Calculated properties

Sr$_{2}$Sn$_{3}$O$_{8}$ in #186 by r2SCAN meta-GGA (remark: signs depend on the cell's orientation) → piezo constant e15 0.24 C/m2, piezo constant e31 0.32 C/m2, piezo constant e33 -0.18 C/m2
monoclinic LiVO3 in C2/c by HSE06 hybrid DFT → ε$_{∞}$ 3.48, n 1.86, birefringence 0.150, reflectance in the transparent region below the gap 0.091, electronic part of the polarisability (α$_{el}$) 6.27 Å³ per formula unit
AgCu$_{2}$TaSe$_{4}$ in #111, hole-type charge carriers by HSE06 with spin–orbit coupling → thermoelectric power (TEP) at 600 K with doping of 1e+18 per cubic centimetre 630 uV/K, thermoelectric power (TEP) at 600 K with doping of 1e+19 per cubic centimetre 433 uV/K, thermoelectric power (TEP) at 600 K with doping of 1e+20 per cubic centimetre 245 uV/K, thermoelectric power (TEP) at 600 K with doping of 1e+21 per cubic centimetre 96 uV/K
Sc3MgC in Pm-3m by r2SCAN meta-GGA → maximum phonon frequency 488 cm-1, mean vibrational frequency 244 cm-1, Θ$_{D}$ from the first moment of the phonon DOS 468 K, largest phonon band gap 23 cm-1, phonon zero-point energy E$_{ZP}$ 45.4 meV per atom, heat capacity per unit mass at constant volume and 298 K 0.641 J/(g K)
zirconium trisulfide in #11 by r2SCAN+rVV10 and r2SCAN → electron Fröhlich parameter α$_{e}$ 0.720, electron polaron binding energy E$_{p}$ 28 meV, electron-polaron mass m$_{pol}$ 0.97 mₑ, hole Fröhlich parameter α$_{h}$ 0.694, polaron binding energy E$_{p}$ (holes) 27 meV, polaron effective mass m$_{p}$* (holes) 0.91 mₑ
BiIn$_{2}$S$_{4}$ in #74, hole-type charge carriers by HSE06 with spin–orbit coupling → thermoelectric power (TEP) at 600 K with doping of 1e+18 per cubic centimetre -8 uV/K, thermoelectric power (TEP) at 600 K with doping of 1e+19 per cubic centimetre -8 uV/K, thermoelectric power (TEP) at 600 K with doping of 1e+20 per cubic centimetre -8 uV/K, thermoelectric power (TEP) at 600 K with doping of 1e+21 per cubic centimetre -9 uV/K
La$_{4}$Al$_{2}$O$_{9}$ in #14, calculated at 600 K by r2SCAN meta-GGA → heat-carrier mean free path (median) 16 nm, median heat-carrier speed 2.8 km s⁻¹, median τ of heat-carrying phonons 5.2 ps
BaInAlF$_{6}$ in #156 by r2SCAN meta-GGA → heat capacity per unit mass at constant volume and 298 K 0.488 J/(g K)